Simulation summary

Task: estimate the r²SCAN result for gold germanide (AuGe) (P6_3/mmc).
Answer: bulk modulus 100 GPa

Task: estimate the r²SCAN result for cesium iron bromide (Cs3FeBr5) (I4/mcm).
Answer: bulk modulus 12 GPa